We ran r2SCAN+rVV10 on an Al atom (bonded to 3 C, and to O of the surface) of intact adsorbed AlEt3 on α-cristobalite SiO2(101) with 2.4 OSiMe3 and 2.4 OH per nm² (coverage 0.61 per nm²) (remark: one of several forms of this termination) and found that its smallest bond length d(Al–C) is 1.97 Å, its length of the longest aluminum–carbon bond is 1.98 Å, its Al–O bond length to the surface is 2.00 Å and its height along the surface normal, measured from the adsorbate-free slab's topmost heavy atom is -1.5 Å.
We ran r2SCAN+rVV10 on an Al atom (in C2H6Al; bonded to 2 C, and to 2 F of the surface) of reacted AlMe3 (split into C2H6Al (on F) and CH3 (on Al)) on a-Al2O3 (7.2 F/nm²) (at a coverage of 0.90/nm²) (remark: one small patch, and a learned potential made the glass; the surface is metastable, as it has a lower form; other products may be lower) and found that its smallest bond length d(Al–C) is 1.93 Å, its length of the longest aluminum–carbon bond is 1.94 Å, its minimum adsorbate–substrate bond length d(Al–F) is 1.82 Å, its largest Al(adsorbate)–F(surface) bond distance is 1.83 Å and its height along the surface normal, measured from the adsorbate-free slab's topmost heavy atom is 0.6 Å.